Within r²SCAN, B on an interstitial site of the Si-terminated NiSi2(111) / N-terminated TiN(111) coincidence interface (one solute per 0.88 nm² of interface, lattice-matched at 7:12 surface cells with a 10.9° twist, mismatch strain of -2.8% and -2.8% taken up by TiN) (remark: not checked against measurements; an idealized interface, with no sites tried inside the TiN; the conductor would break within itself first; the fracture surfaces are metastable) is found to have an interstitial-solute segregation energy to the TiN fracture surface from bulk NiSi2 (negative for favorable segregation) of -6.21 eV.

outward diffusion of N at the Ru(10-11) surface (the most weakly bound atom of an adsorbed layer of 10.6 N atoms/nm² (7 per cell), with the others left on the surface, from its most stable site up to 2.15 Å deep to that on the surface) was studied in rev-vdW-DF2 (remark: not checked against measurements; the highest saddle may be that of a move along the surface), where its zero-point-exclusive overall barrier height equals 1.20 eV, its ZPE correction to the activation energy equals -0.05 eV and its attempt frequency at 300 °C equals 1.1e+13 s⁻¹.

Within r2SCAN+rVV10, initially bare GaN(10-10), after replacing 2 N by 3 O at 4.1 places per nm² (0.99 nm² supercell) is found to have a shift of the vacuum level from the unmodified surface, relative to the potential deep in the slab of 1.23 eV.

Within harmonic transition-state theory on rev-vdW-DF2, the elementary step Al(CH3)3(ads) + ZrI4(ads) → Al(CH3)3I(ads) + ZrI3(ads) on Al-terminated D0_23 ZrAl3(110) (remark: this method missed its lab check on barriers; an adsorbate has partly split; close to its periodic image, so may depend on the cell's size; the path's real top is probably higher; only an estimate, as no saddle converged) is found to have a log10 of the backward rate constant in site⁻¹ s⁻¹ at 300 °C and unit coverages of 1.0.

the reaction Ta((CH3)3CN)(N(CH3)2)2(NH2)* → Ta((CH3)3CN)(N(CH3)2)2* + NH2* on N-terminated ε-TaN(10-11) was studied in optB88-vdW//rev-vdW-DF2 (remark: the same calculation in rev-vdW-DF2 missed its lab check; the barrier may be far too high, as the path may not begin at the reactant's lowest pose), where its energy barrier for the surface reaction from the adsorbed initial state equals 0.95 eV.

Within PBEsol ΔSCF on r2SCAN+rVV10 geometries, an O atom (in C6H15O3Ti; bonded to C and Ti, and to Hf of the surface) of the adsorbed product of the step O-Ti(OiPr)3* + H2O → O-Ti(OH)(OiPr)2* + iPrOH (earlier: Ti(OiPr)4 binds at O-H and loses OiPr as iPrOH) on hydroxylated (-111) face of monoclinic-phase HfO2 bearing 2.3 terminal and 2.3 bridging OH groups per square nanometer (0.76 nm⁻² coverage) (remark: its lab check passed, but had no case like this; the product may have lower forms) is found to have an O 1s core-level binding energy (CLBE, from the surface's pre-adsorption vacuum level, aligned to one measured peak) of 536.57 eV and an O 1s core-level shift with respect to the substrate line of 1.22 eV.

the reaction Ti(CH3)Cl3(g) + 2 SiH3Cl(g) → TiSi2(s) + CH4(g) + 5 HCl(g) was studied in optB88-vdW//rev-vdW-DF2 (remark: this method missed its lab check, putting depositions too far uphill), where its electronic reaction energy ΔE_r equals 3.05 eV, its reaction free energy ΔG(T = 200 °C, p_i = 1 bar for each gas) equals 1.55 eV, its reaction free energy ΔG(T = 300 °C, p_i = 1 bar for each gas) equals 1.24 eV and its reaction free energy ΔG(T = 400 °C, p_i = 1 bar for each gas) equals 0.92 eV.

Within PBEsol on HSE06 geometries, a defect pair of a silicon substitutional and a magnesium substitutional in C [Fd-3m] (net charge -1, electron spin 1/2, roughly Cs local symmetry) is found to have a sum of C atomic spin populations of 0.96 electrons, a sum of Mg atomic spin populations of 0.03 electrons and a sum of Si atomic spin populations of 0.02 electrons.

Within r2SCAN+rVV10, the reaction N-H* + MgCp2 → N-Mg(C5H5)* + CpH (first ligand exchange) on α-cristobalite SiO2(101) surface with 4.9 NH2/nm² (cell area 1.63 nm²) (remark: not checked against measurements; a ligand has slipped in that state; the surface is metastable, as it has a lower form) is found to have a reactant adsorption energy (negative if bound) of -0.98 eV.

Within LAK on r2SCAN geometries, a Zn atom (bonded to 4 O; to 5 O without the defect; 2.03 Å from the defect) at an O vacancy (charge +2; the missing O was bonded to 2 In, 1 Ga and 1 Zn; nearest metals Zn at 2.0 Å, Ga at 2.5 Å, In at 2.6 Å, In at 2.7 Å and Ga at 2.8 Å) in amorphous InGaZnO_x (In/Ga/Zn molar ratio 2/1/2) (remark: such values missed their lab check; a learned potential made the glass; the sign means little, as η is near 1) is found to have a zinc-67 quadrupolar coupling C_Q of 21.6 MHz.

Within r2SCAN with HSE06 band edges, interstitial palladium in ordered In0.25Al0.75As [P-43m] (alloy with an ordered atomic arrangement) (remark: a lower state may be missing; less sure for a partly filled d or f shell) is found to have a (+1/0) CTL above the VBM of 0.19 eV and a (+1/0) CTL below the CBM of 1.96 eV.

Within rev-vdW-DF2, an ordered monolayer of the carboxylic acid C19H38O2 (R-COOH → RCOO* + ½ H2, R = octadecyl) on bare WC(0001), ending in W (grafting density 4.55 molecules/nm², 1 per simulation cell) (remark: a carboxylate has bent over, and binds through its carbon too) is found to have a number of gauche defects in the tails of 0 per cell, a mean number of surface anchoring bonds of 5 per molecule, an avg. bond length, adsorbate O to substrate W of 2.01 Å and an avg. bond length, adsorbate C to substrate W of 2.49 Å.

TiO2 [I41/amd] (anatase, shear system (011)[100], all other stress components zero) was studied in r²SCAN (remark: this method missed its lab check), where its ideal shear strength (first maximum of the true stress) equals 8.90 GPa and its τ_ideal/G equals 0.142.

Within harmonic transition-state theory on r2SCAN+rVV10//rev-vdW-DF2, the reaction CH2CHCH2* → CH2CCH2* + H* on Ni-terminated δ-Ni2Si(100) (axes b < a < c) precovered with 1.9 Cl per nm² (1.05 nm² cell) (remark: the same calculation in rev-vdW-DF2 missed its lab check on clean surfaces' barriers; the layer rearranges into a higher form than its reference, and a lower one may exist) is found to have a log10 of the backward rate constant in site⁻¹ s⁻¹ at 300 °C and unit coverages of 10.5.

The recoil ejection of SiHO2 from the surface of Si0.5Ge0.5(100)-(2×1), with one H on each dimer atom, then modified (added O: 6.5 per nm²) (kick along the outward normal to the group SiHO2 as a whole with ligands that it shared with its neighbours, which has 1 Si-O, 1 O-Ge and 1 O-Si bonds to the surface and whose Si lies 1.21 Å below the highest atom, 1.22 nm² cell at 0 K, one trajectory after a recoil of 16.16 eV) was studied in r2SCAN molecular dynamics, where its Δz(SiHO2, t = 7.74 fs) equals 0.530 Å, its Δz(SiHO2, t = 16.42 fs) equals 1.03 Å, its Δz(SiHO2, t = 26.92 fs) equals 1.53 Å, its Δz(SiHO2, t = 38.92 fs) equals 2.02 Å, its Δz(SiHO2, t = 52.79 fs) equals 2.52 Å and its Δz(SiHO2, t = 68.34 fs) equals 3.02 Å.

Beryllium replacing nitrogen in Nb2N [P-31m] (most stable of the symmetry-inequivalent sites) was studied in RPBE on r2SCAN geometries (remark: not checked against measurements), where its solution energy of Be relative to bulk Be and N2 equals 3.33 eV.